Computed values

orthorhombic RbNbSe3 (P2_12_12_1), temperature: 600, bands: hse06, doping: 19; r²SCAN's bands fitted to HSE06's (with spin-orbit coupling); signed HSE06+SOC energy gap of the underlying bands (negative = overlap) 0.93 eV
tetragonal CuAuGaAlTe4 (I-4), temperature: 600, bands: hse06, doping: 19; r²SCAN's bands fitted to HSE06's (with spin-orbit coupling); signed HSE06+SOC energy gap of the underlying bands (negative = overlap) 0.54 eV
triclinic Na2ZnPbSn4 (P1), temperature: 600, bands: hse06, doping: 19; r²SCAN's bands fitted to HSE06's (with spin-orbit coupling); signed HSE06+SOC energy gap of the underlying bands (negative = overlap) 0.37 eV
orthorhombic BaSr2PbTe4 (Cmmm), temperature: 600, bands: hse06, doping: 21; r²SCAN's bands fitted to HSE06's (with spin-orbit coupling); signed HSE06+SOC energy gap of the underlying bands (negative = overlap) 2.18 eV
cubic Li3P (Fm-3m), temperature: 600, bands: hse06, doping: 21; r²SCAN's bands fitted to HSE06's (with spin-orbit coupling); signed HSE06+SOC energy gap of the underlying bands (negative = overlap) 2.13 eV
monoclinic Au2SbAsTe2 (P2_1/c), temperature: 600, bands: hse06, doping: 19; r²SCAN's bands fitted to HSE06's (with spin-orbit coupling); signed HSE06+SOC energy gap of the underlying bands (negative = overlap) 0.53 eV
AgScOSe (P4/nmm), temperature: 600, bands: hse06, doping: 21; r²SCAN's bands fitted to HSE06's (with spin-orbit coupling); signed HSE06+SOC energy gap of the underlying bands (negative = overlap) 1.96 eV
delafossite CuAlO2 (R-3m), temperature: 600, bands: hse06, doping: 21; r²SCAN's bands fitted to HSE06's (with spin-orbit coupling); signed HSE06+SOC energy gap of the underlying bands (negative = overlap) 3.48 eV
orthorhombic Ag2ZnSiTe4 (Pmn2_1), temperature: 600, bands: hse06, doping: 19; r²SCAN's bands fitted to HSE06's (with spin-orbit coupling); signed HSE06+SOC energy gap of the underlying bands (negative = overlap) 0.95 eV
AgInTe2 (R3m), temperature: 300, bands: hse06, doping: 20; r²SCAN's bands fitted to HSE06's (with spin-orbit coupling); signed HSE06+SOC energy gap of the underlying bands (negative = overlap) -0.01 eV
monoclinic PbHgS (P2_1/m), temperature: 600, bands: hse06, doping: 20; r²SCAN's bands fitted to HSE06's (with spin-orbit coupling); signed HSE06+SOC energy gap of the underlying bands (negative = overlap) 0.39 eV
Pt2SnSiSe2 (R3), temperature: 900, bands: hse06, doping: 19; r²SCAN's bands fitted to HSE06's (with spin-orbit coupling); signed HSE06+SOC energy gap of the underlying bands (negative = overlap) 1.05 eV
trigonal KHf2SbSe6 (P-31m), temperature: 600, bands: hse06, doping: 21; r²SCAN's bands fitted to HSE06's (with spin-orbit coupling); signed HSE06+SOC energy gap of the underlying bands (negative = overlap) 2.09 eV
LuCu4Sc3O4Se4 (P4mm), temperature: 600, bands: hse06, doping: 21; r²SCAN's bands fitted to HSE06's (with spin-orbit coupling); signed HSE06+SOC energy gap of the underlying bands (negative = overlap) 2.20 eV
orthorhombic TlNbS3 (Pnma), temperature: 600, bands: hse06, doping: 19; r²SCAN's bands fitted to HSE06's (with spin-orbit coupling); signed HSE06+SOC energy gap of the underlying bands (negative = overlap) 0.87 eV
orthorhombic Mg2NiO4 (Imma), temperature: 600, bands: hse06, doping: 21; r²SCAN's bands fitted to HSE06's (with spin-orbit coupling); signed HSE06+SOC energy gap of the underlying bands (negative = overlap) 2.08 eV